{"formula": "low-density a-InGaZnO4 (ρ = 4.75 g/cm³)", "case": "Zn atom (bonded to 3 O; 2.95 Å from the defect) at an O vacancy holding one H (charge -1; as H on metal; the missing O was bonded to 3 In; nearest metals In at 2.0 Å, In at 2.6 Å, In at 2.9 Å, Zn at 3.1 Å and In at 3.6 Å)", "xc": "r²SCAN", "remark": "not checked against measurements; a learned potential made the glass; metals trap two of the electrons, and in HSE06 such forms are almost never as stable as charge +1; without the cell's charged background, about 0.2 eV higher per unit of positive charge; with the core hole its sign may differ", "initial-state Zn 1s core-level binding energy shift relative to the Zn average in the defect-free film [eV]": 0.98, "initial-state ΔBE(Zn 1s) vs. the same atom without the defect [eV]": 0.41}